Calculated properties

RPBE//rev-vdW-DF2 gives Ru(PF3)5 (g) + 15 H2 (g) = Ru (s) + 5 PH3 (g) + 15 HF (g) (remark: this method missed its lab check, putting depositions too far uphill) an electronic reaction energy of 6.67 eV, a reaction free energy with each gas at 1 bar (200 °C) of 3.22 eV, a reaction free energy with each gas at 1 bar (300 °C) of 2.31 eV and a reaction free energy with each gas at 1 bar (400 °C) of 1.43 eV. LAK on r2SCAN geometries gives an H atom (neighbours Zn at 1.85 Å (which has 4 O); nearest O at 2.33 and 2.50 Å) with the most spin in its sphere at interstitial H (charge 0; as H on metal; nearest metals Zn at 1.9 Å, Zn at 2.5 Å, Ga at 2.5 Å, Zn at 2.7 Å and Ga at 3.0 Å) in amorphous In-Ga-Zn oxide (In:Ga:Zn = 1:3:2) (remark: a learned potential made the glass; the structure isn't a minimum in HSE06; this form is never the stable one in HSE06) an isotropic ¹H hyperfine coupling of 1087 MHz, a principal ¹H hyperfine value (smallest in size) of 1084 MHz, a principal ¹H hyperfine value (middle in size) of 1087 MHz and a principal ¹H hyperfine value (largest in size) of 1090 MHz.